- LiMgN (Pnma), neutral Li vacancy defect, 24-atom host supercell: HSE06 hybrid DFT (remark: doubtful) cell spin magnetic moment 0.247 μB, maximum local spin moment 0.055 μB
- HfSnPtSe6 (P3m1), neutral Se vacancy (site 4 of 6), 36-atom cell: PBE+D3(BJ) (remark: doubtful: the moment doesn't fit the electron count, so bands are partly filled on this k-mesh) cell spin magnetic moment 1.336 μB, maximum local spin moment 0.188 μB
- Hf4Se7Te (Pm), substitutional Bi on the Se site (site 1 of 7), Bi doping level: 7.14%: PBE+D3(BJ) (remark: doubtful: the moment doesn't fit the electron count, so bands are partly filled on this k-mesh) cell spin magnetic moment 0.692 μB, maximum local spin moment 0.156 μB
- MgGeN2 (P3m1), neutral N vacancy defect (next to 1 Ge), 36-atom host supercell: WC (remark: doubtful) cell spin magnetic moment 0.111 μB, maximum local spin moment 0.004 μB
- α-BeSO4, neutral Be vacancy defect, 30-atom host supercell: DFT (PBEsol) cell spin magnetic moment 2 μB, maximum local spin moment 0.247 μB
- GaAlP2 (Pmn21), neutral Ga vacancy defect, 32-atom host supercell: DFT (PBEsol) (remark: doubtful: the moment doesn't fit the electron count, so bands are partly filled on this k-mesh) cell spin magnetic moment 1.869 μB, maximum local spin moment 0.147 μB
- BiSc3Se2Te3S, neutral Sc vacancy defect (next to 3 Se and 3 Te) in a sheet, 20-atom host supercell: DFT (PBE) (remark: doubtful: the cell, or its vacuum, may be too small for this result) cell spin magnetic moment 0.088 μB, maximum local spin moment 0.013 μB
- InS, substitutional Ge on the In site in a sheet, Ge doping level: 5.56%: DFT-LDA (remark: doubtful) cell spin magnetic moment 0.500 μB, maximum local spin moment 0.114 μB
- Pb3SeTe2 (P-3m1), neutral Pb-on-Te antisite, 24-atom cell: DFT (PBE) (remark: doubtful: the moment doesn't fit the electron count, so bands are partly filled on this k-mesh) cell spin magnetic moment 1.657 μB, maximum local spin moment 0.171 μB
- Mg3Zn4O7 (R3m), neutral Mg vacancy defect (site 2 of 3), 42-atom host supercell: r²SCAN+D4 (remark: doubtful: the moment doesn't fit the electron count, so bands are partly filled on this k-mesh) cell spin magnetic moment 1.845 μB, maximum local spin moment 0.397 μB
- MoSSe, substitutional As on the S site in a sheet, As doping level: 14.3%: DFT (PBEsol) (remark: doubtful: the moment doesn't fit the electron count, so bands are partly filled on this k-mesh) cell spin magnetic moment 0.568 μB, maximum local spin moment 0.059 μB
- Hf3Zr3N4O6 (Cm), substitutional Si on the N site (site 4 of 4), 1 out of 8: r²SCAN+D3(BJ)-ATM (remark: doubtful: the cell isn't fully relaxed) cell spin magnetic moment 1 μB, maximum local spin moment 0.072 μB
- In2PAs (R3m), neutral In vacancy defect (next to 1 As and 3 P), 28-atom host supercell: DFT (PBE) (remark: doubtful: the moment doesn't fit the electron count, so bands are partly filled on this k-mesh) cell spin magnetic moment 1.916 μB, maximum local spin moment 0.146 μB
- SiGe (Pmc21), neutral Si vacancy (next to 2 Ge and 2 Si), 24-atom cell: DFT (PBE) cell spin magnetic moment 0.091 μB, maximum local spin moment 0.009 μB
- NaMnO2 (P2/c), substitutional Pb on the Na site, 1 out of 8: DFT (PBE) (remark: doubtful: the moment doesn't fit the electron count, so bands are partly filled on this k-mesh) cell spin magnetic moment 0.556 μB, maximum local spin moment 3.374 μB
- ZrSiO4 (Imm2), substitutional Sb on the Zr site, doped with 12.5% antimony, biaxially strained by -1.5% in the ordered crystal's own (110) plane: DFT (PBEsol) cell spin magnetic moment 1 μB, maximum local spin moment 0.190 μB